{"compound": "BaSr2GaO4F", "space_group": "#140", "system": "barium monovacancy", "method": "r2SCAN with HSE06 band edges", "unpaired electron count at charge 0": 0.00, "unpaired electron count at charge -1": 1, "unpaired electron count at charge -2": 0.00}
{"compound": "YPdSi", "space_group": "#59", "system": "(021)-oriented surface, Y4Pd2Si2-terminated, with Pd beneath", "method": "DFT (r2SCAN)", "E_vac − E_F [eV]": 3.1}
{"compound": "ordered Ta0.75Nb0.25C", "space_group": "#65", "system": "(201)-oriented surface, Ta3NbC4-terminated, with Ta3NbC4 beneath", "method": "DFT (r2SCAN)", "mean in-plane tensile surface stress [N/m]": 4.6}
{"compound": "zincblende boron nitride", "system": "diffusion of interstitial beryllium, q=+2", "method": "CCSD(T) embedded in RPA+", "remark": "this method missed its lab check", "barrier to long-range migration in 3D [eV]": 1.99}
{"compound": "HfZrO4", "space_group": "Pc", "system": "Ta on Hf's site next to a vacancy of O, an ordered alloy", "method": "hybrid DFT (HSE06)", "transition level ε(3+/+) measured from the VBM [eV]": 3.55, "transition level ε(3+/+) measured down from the CBM [eV]": 2.03, "transition level ε(+/0) measured from the VBM [eV]": 4.51, "transition level ε(+/0) measured down from the CBM [eV]": 1.07, "transition level ε(0/-) measured from the VBM [eV]": 4.83, "transition level ε(0/-) measured down from the CBM [eV]": 0.76}
{"compound": "CaGa2Se4 (calcium selenogallate)", "space_group": "#97", "system": "substitutional lanthanum impurity at the calcium site, optimal growth conditions for forming the defect", "method": "r2SCAN+rVV10 with HSE06 band edges", "remark": "further charges may be stable", "energy of defect formation with the Fermi level at the gap centre [eV]": -0.03}
{"compound": "tetragonal double perovskite Sr2GaSbO6", "system": "substitutional silicon impurity at the antimony site, optimal growth conditions for forming the defect", "method": "r2SCAN with HSE06 band edges", "remark": "further charges may be stable", "energy of defect formation with the Fermi level at the gap centre [eV]": 2.94}
{"compound": "TaO2 (tantalum(IV) oxide)", "space_group": "#14", "system": "(100)-oriented surface, O-terminated, with Ta beneath", "method": "DFT (r2SCAN)", "mean in-plane tensile surface stress [N/m]": 1.1}
{"compound": "B2 YAu", "space_group": "Pm-3m", "system": "(100) surface, ending in Y over Au and, on the other side, ending in Au over Y", "method": "DFT (r2SCAN)", "average surface energy [J m-2]": 1.40, "half the trace of the mean surface stress tensor (tensile positive) [N/m]": 0.4}
{"compound": "HgZnS2", "space_group": "Cm", "system": "interstitial Hg, in the growth that favours it most", "method": "r2SCAN with HSE06 band edges", "remark": "further charges may be stable", "energy of defect formation with the Fermi level at the gap centre [eV]": 1.06}
{"compound": "NbS2 (niobium(IV) sulfide)", "space_group": "#160", "system": "layer: kind 1 of 3", "method": "r2SCAN+rVV10", "energy per unit area required to peel a layer from the bulk [meV/Å^2]": 23.9, "E_exf [meV atom⁻¹]": 78, "exfoliation energy from a more stable stacking [meV/Å^2]": 24.6, "monolayer ionization potential [eV]": 6.33}
{"compound": "CdS (cadmium monosulfide)", "space_group": "#186", "system": "interstitial sulfur", "method": "r2SCAN+rVV10 with HSE06 band edges", "unpaired electron count at charge +2": 0.00, "unpaired electron count at charge +1": 1, "unpaired electron count at charge 0": 0.00}
{"compound": "CrP4", "space_group": "C2/c", "method": "DFT (r2SCAN)", "nearest-neighbour spacing d(P–P) [Å]": 2.20, "shortest Cr–P distance [Å]": 2.32}
{"compound": "NaAgCl4", "space_group": "#14", "method": "r2SCAN+rVV10", "energy per unit area required to peel a layer from the bulk [meV/Å^2]": 13.3, "E_exf [meV atom⁻¹]": 59, "monolayer ionization potential [eV]": 8.12, "electron affinity of the monolayer [eV]": 6.83}
{"compound": "Hg2Cd3SeS4", "space_group": "#119", "system": "(100)-oriented surface, Hg2Cd3SeS4-terminated, with Hg2Cd3SeS4 beneath, from the bulk band edges", "method": "r2SCAN+rVV10", "ionisation energy [eV]": 5.9}
{"compound": "CdPdF6", "space_group": "#148", "system": "substitutional yttrium impurity at the cadmium site", "method": "r2SCAN with HSE06 band edges", "remark": "further charges may be stable", "PL FWHM (300 K, hole capture, initial charge 0) [eV]": 0.61}